Simulation summary

A random distribution of aluminum vacancies in Re2Al (I4/mmm) (6.2 per 100 lattice sites, or 19% of the Al sites) was studied in DFT (PBEsol) (remark: a cell changed shape, which a film might not allow), where its smallest nearest-neighbour separation between aluminum atoms equals 2.91 Å, its closest Al···Re contact equals 2.57 Å and its smallest nearest-neighbour separation between rhenium atoms equals 2.52 Å.
an isolated pair of neutral Ne and Y atoms (lowest electronic state found, head-on collision, by centre-of-mass energy) was studied in scalar-relativistic MP2 (remark: not checked against measurements; less sure, as one determinant describes the pair poorly), where its classical turning point at 100 eV equals 0.909 Å.
the aqueous oxidation of the Si-Si bond of SiH(GeH3)2-SiH3 (a cluster model of SiGe) by HO2⁻ (3 further explicit waters, etchant at 1 mol/L, an alternative to the lowest path found, multistep oxidation) was studied in ωB97M-V/C-PCM//B3LYP-D4 (remark: this method missed its lab check), where its Gibbs free energy barrier at 25 °C (largest rise from the reactants or any preceding minimum) equals 47.4 kJ/mol.
4.5×10²⁰ cm⁻³ Ga-doped SiC (polytype 3C, F-43m, C-site dopant fraction 0.926%) (periodic array of neutral dopants, at the undoped r2SCAN lattice, no spin-orbit coupling) was studied in DFT (r2SCAN) (remark: not checked against measurements), where its rms hole–impurity matrix element times supercell volume at momentum transfer 0.48 Å⁻¹, 0.05 eV from the band edge equals 91 eV Å³.
Within optB88-vdW//rev-vdW-DF2, Al(CH3)-covered Co(0001) (0.85 nm² cell) (remark: not checked against measurements) is found to have an average formation energy per adsorbed species at 9.4 per square nanometre, referred to solid aluminum and the gases CH4 and H2 of -0.61 eV and an average formation energy per adsorbed species at 10.6 per square nanometre, referred to solid aluminum and the gases CH4 and H2 of -0.43 eV.
Within transition-state theory on CCSD(T)//PBE0-D3(BJ), the gas-phase reaction Rh(MeCp)(cod) + H2 → RhH(cod) + MeCpH (cod: 1,5-cyclooctadiene) (remark: not checked against measurements; the saddle lies below the separated products; oxidative addition wasn't searched) is found to have a log10(k_obs/s⁻¹) under pseudo-first-order conditions, 100 Pa co-reactant, 200 °C of -14.6, a log10(k_obs/s⁻¹) under pseudo-first-order conditions, 100 Pa co-reactant, 300 °C of -11.4 and a log10(k_obs/s⁻¹) under pseudo-first-order conditions, 100 Pa co-reactant, 400 °C of -9.1.
The reaction Ga* + 3 F* + Htfac(g) → Ga vacancy + GaF2(tfac)(g) + HF(g) (tfac = trifluoroacetylacetonate) at a top Ga atom (originally bonded to 3 F and 2 O) on fluorinated β-Ga2O3(010), with 11.6 F per nm² (1.37 nm² cell) was studied in RPBE//r2SCAN+rVV10 (remark: r2SCAN+rVV10 missed its lab check on which materials etch; the surface is metastable, as it has a lower form), where its energy of the overall reaction per atom removed equals 1.64 eV.
7.6×10²⁰ cm⁻³ P-doped SiC (polytype 3C, F-43m, C-site dopant fraction 1.56%) (periodic array of neutral dopants, at the undoped r2SCAN lattice) was studied in DFT (r2SCAN) (remark: the same calculation in HSE06 missed its lab check), where its relative change in optical effective mass due to spin-orbit coupling for the undoped host with rigid bands at the same electron density equals 0.0 %.